formula; symmetry; system; experimental value; method; remark; result
L12 Fe3Pt; Pm-3m; -2.4% biaxial strain in the (110) plane; unstrained Fe3Pt (Cu3Au type, Pm-3m): ordered moment 2.7 μB (for Fe, 4.2 K, atomically ordered); LDA; -; "D(E) averaged from about 0.2 eV below to about 0.2 eV above E_F 1.295 states/eV per atom; mean Fermi speed 2.774 10⁵ m/s; spin polarisation of the electronic states near the Fermi level -37.45 %; largest atomic spin magnetic moment 2.566 Bohr magnetons"
intermetallic Ta₂Nb₂Pt; No. 8; -; -; r²SCAN; -; D(E) averaged from about 0.2 eV below to about 0.2 eV above E_F 0.759 states/eV per atom
SnSi7; P3m1; -2.4% uniaxial strain along [1-100], other dimensions held; -; GGA-PBEsol; -; "D(E) averaged from about 0.2 eV below to about 0.2 eV above E_F 0.111 states/eV per atom; elastic strain energy 5.314 meV/atom; uniaxial stress σ (positive in tension) -3.443 GPa"
La3CuAl3Si2; P-62m; -; -; GGA-PBEsol; -; "D(E) averaged from about 0.2 eV below to about 0.2 eV above E_F 0.526 states/eV per atom; isotropic shear modulus μ (Hill approximation) 42.27 GPa; Young's modulus (Voigt–Reuss–Hill average) 107.5 GPa; elastic stiffness constant C11 107.3 GPa; elastic stiffness constant C12 58.53 GPa; elastic stiffness constant C13 59.30 GPa"
Ag4Pt2InAl; P-6m2; -; -; HSE; doubtful; D(E) averaged from about 0.2 eV below to about 0.2 eV above E_F 0.248 states/eV per atom
tungsten silicide WSi; No. 129; -; -; vdW-DF3-opt2; -; "D(E) averaged from about 0.2 eV below to about 0.2 eV above E_F 0.249 states/eV per atom; mean Fermi speed 4.631 10⁵ m/s"
intermetallic Sr₂AgCu; No. 160; -; -; rSCAN; -; D(E) averaged from about 0.2 eV below to about 0.2 eV above E_F 0.575 states/eV per atom
ordered Hf₀.₇₅Ti₀.₂₅N; No. 123; -; -; SCAN; -; D(E) averaged from about 0.2 eV below to about 0.2 eV above E_F 0.343 states/eV per atom
Rh2In3; P-3m1; -0.8% uniaxial strain along [0001]; -; r²SCAN; -; "D(E) averaged from about 0.2 eV below to about 0.2 eV above E_F 0.620 states/eV per atom; elastic strain energy 0.712 meV/atom; uniaxial stress σ (positive in tension) -1.608 GPa"
CSi₃; No. 10; -; -; r²SCAN; -; D(E) averaged from about 0.2 eV below to about 0.2 eV above E_F 0.171 states/eV per atom
manganese silicide MnSi₂; No. 180; -; -; AM05; -; "D(E) averaged from about 0.2 eV below to about 0.2 eV above E_F 0.445 states/eV per atom; spin polarisation of the electronic states near the Fermi level 57.26 %; largest atomic spin magnetic moment 1.022 Bohr magnetons"
intermetallic LaRu₂Ga₃; No. 191; -; -; GGA-PBEsol; -; "D(E) averaged from about 0.2 eV below to about 0.2 eV above E_F 0.844 states/eV per atom; isotropic shear modulus μ (Hill approximation) 51.44 GPa; Young's modulus (Voigt–Reuss–Hill average) 136.7 GPa; elastic stiffness constant C11 172.6 GPa; elastic stiffness constant C12 84.29 GPa; elastic stiffness constant C13 118.9 GPa"
ZrV3; Fm-3m; -; -; HSE; -; "D(E) averaged from about 0.2 eV below to about 0.2 eV above E_F 1.077 states/eV per atom; mean Fermi speed 4.477 10⁵ m/s"
intermetallic Ru₈Ga; No. 139; with the lattice vectors of Cu₈Ga; -; r²SCAN; -; D(E) averaged from about 0.2 eV below to about 0.2 eV above E_F 0.673 states/eV per atom
intermetallic HfTaMg₂; No. 123; -; -; HSE12; -; "D(E) averaged from about 0.2 eV below to about 0.2 eV above E_F 0.623 states/eV per atom; mean Fermi speed 4.353 10⁵ m/s"
intermetallic Zr₄FePd; No. 123; -; -; rev-vdW-DF2; -; "D(E) averaged from about 0.2 eV below to about 0.2 eV above E_F 1.040 states/eV per atom; spin polarisation of the electronic states near the Fermi level -2.37 %; largest atomic spin magnetic moment 0.878 Bohr magnetons"